Calculated properties

bare Ni(111), ordered monolayer of the thiol C11H24OS (R-SH → RS* + ½ H2, R = 11-hydroxyundecyl), 3.85 molecules per nm², 1 per cell by rev-vdW-DF2 (remark: this kind of calculation missed its lab check; such tilts were far too large) → tilt of the tails from the surface normal 52 degrees
GeO2-covered Ge(001), Ge atom (bonded to 4 O at 1.72 to 1.74 Å; 3.7 Å from the defect's centre; 3.1 Å into the amorphous GeO2 from the interface) at interstitial H (charge -1; 3.9 Å into the amorphous GeO2 from the interface) in a stack by HSE06 ΔSCF (remark: atoms' shifts narrowly missed their lab check; one small model of the interface; a bond of the stack has broken) → core-level Ge 2p binding-energy shift (relative to the same atom without the defect) -0.18 eV
uncovered (111) face of aluminum, Sn atom (bonded to 2 N, and to Al of the surface) of intact adsorbed Sn(NMe2)4, coverage = 0.91/nm2 by r2SCAN ΔSCF on r2SCAN+rVV10 geometries (remark: its lab check passed, but had no case like this; partly dissociated, with a bond stretched by over 18%; its calibration, in a metal, may not carry over; at best metastable, as a reacted form is lower) → core-level Sn 3d5/2 binding energy (from the Fermi level, calibrated to one measured line) 485.35 eV
rhombohedral LaAlO3 [R-3c], F on O's site next to Sr on La's site, charge 0, atom: F with 2 Al at 2.01 to 2.02 Å, 1 Sr at 2.54 Å and 3 La at 2.75 to 2.91 Å, part of the defect by PBEsol ΔSCF on r2SCAN geometries (remark: such values missed their lab check, which had only other elements) → core-level F 1s binding-energy shift (relative to F on O's site at charge +1) -0.20 eV
hafnon (HfSiO4), Y_Hf-H_i complex, most favourable atomic arrangement for each defect charge by DD-r2SCAN (remark: the pair may not be bound; not checked against measurements) → relaxation volume (charge -2, Fermi level at the valence band top) 12.0 Å³, relaxation volume (charge -2, Fermi level at the conduction band bottom) 4.2 Å³, slope of the formation energy with tensile biaxial strain in the (001) plane (charge -2, Fermi level at the valence band top) -174 meV/%, slope of the formation energy with tensile strain under uniaxial stress along [100] (charge -2, Fermi level at the valence band top, minimum over orientations) -112 meV/%, slope of the formation energy with tensile strain under uniaxial stress along [100] (charge -2, Fermi level at the valence band top, maximum over orientations) -53 meV/%
zinc-blende GaSb [F-43m], interstitial H, charge +1, no free-carrier scattering, 1e20 defects/cm³ by r2SCAN + T-matrix and Boltzmann transport (remark: this method missed its lab check on dopants that give free carriers; the defect's scattering is probably a little low; rough, as an atom is too loosely held to be harmonic) → reduction of the lattice thermal conductivity at 300 K 29 %, added thermal resistivity at 300 K 11 m K/kW
HfF4(100), reaction Hf* + 4 F* + 4 CH3COOH(g) → Hf vacancy + Hf(CH3COO)4(g) + 4 HF(g) at a top Hf atom (originally bonded to 6 F), 1.52 nm² cell by RPBE//r2SCAN+rVV10 (remark: r2SCAN+rVV10 missed its lab check on which materials etch) → overall reaction energy per atom removed 2.21 eV
SiF2I2 adsorbed on Co/Si-terminated CoSi2(110) by detailed balance with unit sticking on rev-vdW-DF2 (remark: this method missed its lab check on binding energies) → log10 of the desorption rate constant in s⁻¹ (200 °C) 8.9, log10 of the desorption rate constant in s⁻¹ (300 °C) 10.2, log10 of the desorption rate constant in s⁻¹ (400 °C) 11.1
the reaction ZrF4(g) + 4 SiH4(g) → ZrSi2(s) + 2 SiF2(g) + 8 H2(g) by r2SCAN+rVV10//rev-vdW-DF2 (remark: this method missed its lab check, putting depositions too far uphill) → electronic reaction energy 2.47 eV, reaction free energy with each gas at 1 bar (200 °C) -0.51 eV, reaction free energy with each gas at 1 bar (300 °C) -1.07 eV, reaction free energy with each gas at 1 bar (400 °C) -1.64 eV
clean Si0.5Ge0.5(100)-p(2×2) with buckled dimers, N atom (in N2, which has no bond to the surface; bonded to N; one of 2 alike) of reacted N2O (split into N2 (with no bond to the surface) and O (on Si)), coverage = 0.82/nm2 by PBEsol ΔSCF on r2SCAN+rVV10 geometries (remark: one random arrangement of the alloy; other products may be lower; less sure, as electrons probably drifted into a level that the hole pulls down; a charge-transfer final state, so the main line may lie higher) → core-level N 1s binding energy (from the vacuum level of the adsorbate-free surface, calibrated to one measured line) 405.72 eV
hexafluoroacetylacetone (enol) adsorbed on aminated monoclinic HfO2(001), with 3.8 bridging NH2 and 3.8 bridging OH per nm², coverage 0.95 × 10¹⁴ cm⁻², molecular state by ωB97M-V//r2SCAN+rVV10 (remark: not checked against measurements; the surface is metastable, as it has a lower form; at best metastable, as a reacted form is lower in r2SCAN+rVV10; a bond of the surface opens) → adsorption energy (negative if bound) -1.34 eV
rutile SnO2, Ga_Sn-Sb_Sn complex, charge +1, spin 1/2, about Cs symmetry, nucleus: Sn with 6 O at 2.03 to 2.21 Å, 2.21 Å from the atom with the most spin by PBEsol on HSE06 geometries → net spin on the atom (in its Voronoi cell) -0.005 electrons